Within rSCAN, Mg4BC in P3m1 (remark: doubtful: it includes the strain energy of another functional's geometry) is found to have a Mg2B–Mg2C mixing energy (P-3m1 endmembers as reference) of -171.7 meV/atom.